Calculated properties

crystal  case  functional  remark  result
InGaZnO₄ in a low-density amorphous state at 5.24 g/cm³  In atom (bonded to 5 O; 3.80 Å from the defect) at an O vacancy (charge +2; the missing O was bonded to 2 In and 2 Zn; nearest metals In at 2.4 Å, Zn at 2.4 Å, Zn at 2.5 Å, In at 2.7 Å and Ga at 3.4 Å)  HSE06 on r2SCAN geometries  such values missed their lab check, which had only other elements; a learned potential made the glass  indium-115 quadrupolar coupling C_Q 118 MHz
amorphous indium-zinc oxide (2:1 In:Zn)  In atom (bonded to 5 O; to 6 O without the defect; 3.90 Å from the defect) at interstitial H (charge -1; as H on metal; nearest metals In at 1.8 Å, In at 1.9 Å, Zn at 2.9 Å, In at 3.0 Å and Zn at 3.4 Å)  r2SCAN  such values missed their lab check, which had only other elements; a learned potential made the glass; usually not the lowest form at this charge  indium-115 quadrupolar coupling C_Q 302 MHz; EFG asymmetry parameter η 0.58
amorphous In-Ga-Zn-O (In:Ga:Zn = 2:2:1)  In atom (with a share of the trapped electrons; neighbours O at 2.30, 2.31, 2.53 and 2.61 Å; nearest metal In at 2.99 Å; 3.05 Å from the defect) at interstitial H (charge -1; as a hydroxyl; nearest metals Ga at 2.4 Å, In at 2.4 Å, Zn at 2.5 Å, Zn at 2.7 Å and In at 3.1 Å)  r2SCAN  such values missed their lab check, which had only other elements; a learned potential made the glass; metals trap two of the electrons, and in HSE06 such forms are almost never as stable as charge +1; includes a lasting rearrangement of the glass  indium-115 quadrupolar coupling C_Q 172 MHz; EFG asymmetry parameter η 0.55
amorphous In-Ga-Zn-O (In:Ga:Zn = 2:1:1)  In atom (bonded to 5 O; to 6 O without the defect; 2.39 Å from the defect) at an O vacancy (charge 0; the missing O was bonded to 4 In; nearest metals In at 1.7 Å, In at 1.9 Å, In at 2.4 Å, In at 2.7 Å and In at 3.6 Å)  r2SCAN  such values missed their lab check, which had only other elements; a learned potential made the glass; the sign means little, as η is near 1  indium-115 quadrupolar coupling C_Q 325 MHz; EFG asymmetry parameter η 0.93
amorphous In-Ga-Zn oxide (In:Ga:Zn = 3:1:2)  In atom (bonded to 5 O; to 4 O without the defect; 3.76 Å from the defect) at interstitial H (charge -1; as H on metal; nearest metals Ga at 1.6 Å, In at 2.2 Å, Zn at 3.2 Å, Zn at 3.3 Å and Zn at 3.3 Å)  LAK on r2SCAN geometries  such values missed their lab check, which had only other elements; a learned potential made the glass; usually not the lowest form at this charge  indium-115 quadrupolar coupling C_Q 243 MHz
amorphous In-Ga-Zn-O (In:Ga:Zn = 3:1:1)  In atom (bonded to 6 O at 2.15 to 2.40 Å), non-defective cell, melt-quench realization 1  HSE06 on r2SCAN geometries  such values missed their lab check, which had only other elements; a learned potential made the glass  indium-115 quadrupolar coupling C_Q 169 MHz
amorphous In-Ga-Zn oxide (In:Ga:Zn = 10:1:1)  In atom (bonded to 6 O; 3.98 Å from the defect) at interstitial H (charge -1; as H on metal; nearest metals In at 1.9 Å, In at 1.9 Å, In at 2.4 Å, Zn at 2.7 Å and In at 3.0 Å)  r2SCAN  such values missed their lab check, which had only other elements; a learned potential made the glass; usually not the lowest form at this charge; the sign means little, as η is near 1  indium-115 quadrupolar coupling C_Q -113 MHz; EFG asymmetry parameter η 0.92
amorphous In-Ga-Zn-O (In:Ga:Zn = 1:1:2)  In atom (bonded to 6 O; 3.69 Å from the defect) at interstitial H (charge +1; as a hydroxyl; nearest metals Ga at 2.4 Å, Zn at 2.6 Å, Zn at 2.8 Å, Ga at 2.8 Å and In at 3.0 Å)  r2SCAN  such values missed their lab check, which had only other elements; a learned potential made the glass  indium-115 quadrupolar coupling C_Q 107 MHz; EFG asymmetry parameter η 0.80
amorphous indium-zinc oxide (1:5 In:Zn)  In atom (bonded to 5 O; 3.21 Å from the defect) at interstitial H (charge -1; as a hydroxyl; nearest metals Zn at 2.3 Å, Zn at 2.3 Å, Zn at 2.6 Å, Zn at 2.7 Å and Zn at 2.9 Å)  HSE06 on r2SCAN geometries  such values missed their lab check, which had only other elements; a learned potential made the glass; it may ionize in a larger cell; metals trap two of the electrons, and in HSE06 such forms are almost never as stable as charge +1; the sign means little, as η is near 1  indium-115 quadrupolar coupling C_Q -133 MHz
amorphous indium-gallium oxide (2:1 In:Ga)  In atom (bonded to 6 O; to 7 O without the defect; 2.65 Å from the defect) at interstitial H (charge -1; as a hydroxyl; nearest metals Ga at 2.4 Å, In at 2.6 Å, In at 2.6 Å, Ga at 2.8 Å and In at 2.9 Å)  LAK on r2SCAN geometries  such values missed their lab check, which had only other elements; a learned potential made the glass; metals trap two of the electrons, and in HSE06 such forms are almost never as stable as charge +1  indium-115 quadrupolar coupling C_Q 218 MHz
amorphous indium-zinc oxide (1:3 In:Zn)  In atom (bonded to 5 O; 2.78 Å from the defect) at interstitial H (charge +1; as a hydroxyl; nearest metals Zn at 2.2 Å, Zn at 2.3 Å, In at 2.7 Å, In at 2.8 Å and Zn at 2.9 Å)  HSE06 on r2SCAN geometries  such values missed their lab check, which had only other elements; a learned potential made the glass  indium-115 quadrupolar coupling C_Q -231 MHz
amorphous In-Ga-Zn-O (In:Ga:Zn = 4:1:1)  In atom (bonded to 5 O at 2.04 to 2.22 Å), non-defective cell, melt-quench realization 3  r2SCAN  such values missed their lab check, which had only other elements; a learned potential made the glass  indium-115 quadrupolar coupling C_Q -301 MHz; EFG asymmetry parameter η 0.56